Calculated properties

* hydroxylated anatase TiO2(001), with 4.7 terminal OH per nm², N atom (bonded to 2 C and Si, and to Ti of the surface) of intact adsorbed SiMe3(NMe2), coverage 0.78 per nm²: r²SCAN ΔSCF on r²SCAN+rVV10 geometries (remark: its lab check passed, but had no case like this; the real surface's full reconstruction is left out; at best metastable, as a reacted form is lower) N 1s binding energy (referenced to the vacuum level of the adsorbate-free surface, calibrated to one measured line) 404.12 eV
* (0001) face of ruthenium with 25% of its hcp hollows filled by oxygen in a 2×2 superstructure, N atom (bonded to 2 H and C, and to Ru of the surface; donating an H bond to O) of intact adsorbed BuNH2, adsorption density 0.99 nm⁻²: r²SCAN ΔSCF on r²SCAN+rVV10 geometries (remark: its lab check passed, but had no case like this) N 1s binding energy (referenced to the Fermi level, calibrated to one measured line) 399.59 eV
* hydroxylated monoclinic ZrO2(-111), with 4.5 bridging OH per nm², N atom (bonded to H and 2 Si, and to Zr of the surface; donating an H bond to O) of intact adsorbed SiMe3(NHSiMe3), coverage 0.75 per nm²: r²SCAN ΔSCF on r²SCAN+rVV10 geometries (remark: its lab check passed, but had no case like this; a bond of the surface opens) N 1s binding energy (referenced to the vacuum level of the adsorbate-free surface, calibrated to one measured line) 402.73 eV
* uncovered, distorted (100) face of TaN in its cubic phase, surface N atom (bonded to 3 Ta, and to Hf of the adsorbate; 0.7 Å above the adsorbate-free surface's top heavy atom) beside intact adsorbed HfCp(NMe2)3, adsorption density 0.65 nm⁻²: PBEsol ΔSCF on r²SCAN+rVV10 geometries (remark: its lab check passed, but had no case like this; the thin slab distorts; the surface is metastable, as it has a lower form; the slab is probably too thin, so it may be 0.4 eV off; a bond of the surface opens) N 1s binding energy (referenced to the Fermi level, calibrated to one measured line) 396.88 eV, N 1s binding energy shift relative to the substrate peak -1.76 eV
* β-Si₃N₄(0001) surface with 6.0 NH₂ and 6.0 NH groups per nm², N atom (in C6H18N3Ti; bonded to 2 C and Ti; one of 3 alike) of the adsorbed product of the step N-H* + Ti(NMe2)4 → N-Ti(NMe2)3* + HNMe2, adsorption density 0.67 nm⁻²: HSE06 ΔSCF on r²SCAN+rVV10 geometries (remark: its lab check passed, but had no case like this; the product may have lower forms) N 1s binding energy (referenced to the vacuum level of the adsorbate-free surface, calibrated to one measured line) 402.11 eV, N 1s binding energy shift relative to the substrate peak 1.67 eV
* amorphous Al₂O₃ surface at a coverage of 7.2 OH per nm², N atom (in C6H19AlN3; bonded to 2 C and Al; accepting an H bond from O) of reacted Al(NMe2)3 (turned into C6H19AlN3 (with H from the slab, on Al and O)), adsorption density 0.90 nm⁻²: PBEsol ΔSCF on r²SCAN+rVV10 geometries (remark: its lab check passed, but had no case like this; one small patch, and a learned potential made the glass; the surface is metastable, as it has a lower form; other products may be lower) N 1s binding energy (referenced to the vacuum level of the adsorbate-free surface, calibrated to one measured line) 403.48 eV
* bare RuAl(110) surface, N atom (in C4H11NSi; bonded to 2 C and Si, and to Al of the surface) of reacted SiH3(NEt2) (split into C4H11NSi (on Al and Ru) and 2 × H (on Ru)), adsorption density 1.00 nm⁻²: PBEsol ΔSCF on r²SCAN+rVV10 geometries (remark: its lab check passed, but had no case like this; other products may be lower) N 1s binding energy (referenced to the Fermi level, calibrated to one measured line) 398.53 eV
* bare NiAl(110) surface, N atom (in C6H18N3Si; bonded to 2 C and Si) of reacted SiH(NMe2)3 (split into C6H18N3Si (on Al and Ni) and H (on Ni)), adsorption density 1.08 nm⁻²: PBEsol ΔSCF on r²SCAN+rVV10 geometries (remark: its lab check passed, but had no case like this; other products may be lower; the hole is probably overscreened in this small cell) N 1s binding energy (referenced to the Fermi level, calibrated to one measured line) 398.95 eV